With r2SCAN+rVV10, we obtain for the band of the Hf-H stretch of HfH bonded to four O (one mode per cell) at the reacting site after the step O-Hf(OMe)3* → O-HfH(OMe)2* + H2C=O (earlier: Hf(OMe)4 monomer binds at O-H and loses OMe as MeOH) on hydroxylated (101) face of α-cristobalite SiO2 with 4.9 OH nm⁻² present as single silanols (cell area 1.6 nm²) (remark: such values missed their lab check in r2SCAN+rVV10; the product may have lower forms) a harmonic vibrational wavenumber ν̃ of 1726 1/cm, a ν_anh (Morse estimate) of 1675 1/cm and a harmonic wavenumber ν̃ of the deuterated analogue (D instead of H) of 1227 1/cm.